DFT results

According to HSE06 hybrid DFT, lead at the magnesium position (Pb_Mg) in magnesium oxide (MgO) (Fm3̄m) (charge +1, spin 1/2, about Oh symmetry, nucleus: Mg with 6 O at 2.06 to 2.16 Å, 3.06 Å from the atom with the most spin, mean of 12 alike) (remark: the isotropic part lacks core polarization) has an isotropic ²⁵Mg hyperfine coupling a of 0.61 MHz and an axial ²⁵Mg hyperfine coupling b (A∥ = a + 2b) of -0.06 MHz.

At the r2SCAN on HSE06 geometries level, the magnesium-magnesium pair (Mg_Ga–Mg_Ga) in alpha-gallium nitride (charge -1, spin 1/2, about Cs symmetry, nucleus: Mg with 4 N at 2.00 to 2.14 Å, part of the defect, 2.14 Å from the atom with the most spin) (remark: the isotropic part lacks core polarization) shows an isotropic ²⁵Mg hyperfine coupling a of 4.51 MHz and an axial ²⁵Mg hyperfine coupling b (A∥ = a + 2b) of -1.18 MHz.